Q: What does r2SCAN give for LiN [Immm] (remark: without scattering by electrons; metallic, and in good metals electrons carry most of the heat; the lattice part leaves out scattering by electrons, so may be too high)?
A: The electronic thermal conductivity by Wiedemann Franz at 300 K is 33.00 W/(m K), the lattice thermal conductivity along a at 300 K by the Boltzmann equation in r2SCAN is 12.61 W/(m K), the lattice thermal conductivity along b at 300 K by the Boltzmann equation in r2SCAN is 12.31 W/(m K), the lattice thermal conductivity along c at 300 K by the Boltzmann equation in r2SCAN is 8.51 W/(m K), the mean lattice thermal conductivity with one isotope of each element at 300 K by the Boltzmann equation in r2SCAN is 11.38 W/(m K) and the lattice thermal conductivity in its best direction at 300 K by the Boltzmann equation in r2SCAN is 12.61 W/(m K).

Q: What does a fit to the RPA's screening (on r²SCAN's bands) give for Ag1 Al1 Se4 Zn2 [I-4]?
A: The inverse range of the screening is 1.22 Å⁻¹.

Task: estimate the r²SCAN+rVV10 result for β-GaS [P63/mmc].
Answer: bulk modulus 35 GPa
Experimentally, GaS (P63/mmc) has a bulk modulus of 37 GPa.

Task: estimate the r2SCAN result for P2 Rh2 Sr1 [I4/mmm].
Answer: bulk modulus 95 GPa